Computed values

r2SCAN predicts that monoclinic barium molybdenum nitride Ba2Mo2N5 in C2/m, No. 12 has a 450 nm reflectance of 27 %, a 550 nm reflectance of 29 %, a 633 nm reflectance of 30 % and a 650 nm reflectance of 30 %.
r2SCAN+U predicts that TmCrTeO6 in P-31c has a maximum sphere-projected spin moment m_s without 4f moments of 2.42 μB.
GW (G₀W₀@r2SCAN) gives rhombohedral zinc gallium aluminum selenide Zn3GaAlSe6 in R3, No. 146 a calculated lowest direct bandgap of 3.02 eV, a QP renormalization factor Z_VBM of 0.78, a quasi-particle pole strength at the conduction band bottom of 0.80, a calculated band gap with SOC of 2.94 eV and a calculated minimum direct band gap with spin-orbit coupling of 2.94 eV.
r2SCAN predicts that Li6Te2S in I4/mmm has an electron occupation of the 5s subshell per tellurium atom of 1.7, a DOS-weighted average of E − E_VBM over occupied Te 5s states of -9.86 eV, an electron occupation of the 5p subshell per tellurium atom of 5.4, a DOS-weighted average of E − E_VBM over occupied Te 5p states of -1.38 eV, an electron occupation of the 3p subshell per sulfur atom of 5.4 and a DOS-weighted average of E − E_VBM over occupied S 3p states of -1.93 eV.
r2SCAN predicts that tetragonal Sr-Mg-Pd-Al compound Sr2MgPd4Al3 in P-4m2, No. 115 has a bulk modulus B of 79 GPa.
r2SCAN gives monoclinic SrRh2(SeO3)4 in P2/m, No. 10 a d_NN(Se–O) of 1.69 Å, a d_NN(Rh–O) of 2.03 Å and a d_NN(Sr–O) of 2.59 Å.
r2SCAN predicts that orthorhombic Sc-Pd-Au compound Sc6PdAu5 in Cmmm, No. 65 has a cell volume per atom of 19.1 Å^3/atom.
r2SCAN+rVV10 gives Cs2NpBr8 in C2/m a magnetic moment of 0.27 μ_B/atom.
r2SCAN predicts that monoclinic La-Rh-Pt compound La3RhPt in P21/m, No. 11 has a La-5d N(E_F) per eV per La atom of 0.86, a La-4f N(E_F) per eV per La atom of 0.086, a Rh-4d N(E_F) per eV per Rh atom of 0.15 and a Pt-5d N(E_F) per eV per Pt atom of 0.11.
r2SCAN+rVV10 gives Ba3Ge4P6 in P21/m an average electron effective mass of 0.40 m₀.
r2SCAN predicts that La3Al2Sn4 in C2/m has a real part of the dielectric constant at a wavelength of 633 nm of 1.4 and an absorptive part ε_2 of the complex permittivity for 633 nm light of 14.
r2SCAN shifted to the HSE06 gap predicts that orthorhombic barium lanthanum titanium oxide BaLa2Ti3O10 in Cmcm, No. 63 has a long-wavelength refractive index of 2.16, a high-frequency relative permittivity of 4.65, an index of refraction at 589 nm of 2.22, a birefringence in the long-wavelength limit of 0.028, a birefringence (λ = 589 nm) of 0.025 and an Abbe number V_d of 26.
r2SCAN gives Bi3AuO6 in Cmc21 a ⟨V_Bader⟩(Bi) of 19.9 Å³, a ⟨V_Bader⟩(Au) of 20.5 Å³ and a ⟨V_Bader⟩(O) of 13.7 Å³.
r2SCAN predicts that hexagonal hafnium nickel germanide HfNi6Ge4 in P-6m2, No. 187 has a cell volume per atom of 13.0 Å^3/atom.
r2SCAN gives trigonal Nb10Si6C in P-31m, No. 162 a 450 nm reflectance of 50 %, a 550 nm reflectance of 53 %, a 633 nm reflectance of 58 % and a 650 nm reflectance of 57 %.
r2SCAN+rVV10 gives trigonal MnTeS in P3m1, No. 156 a real part of the dielectric constant at a wavelength of 633 nm of 6.2 and an absorptive part ε_2 of the complex permittivity for 633 nm light of 16.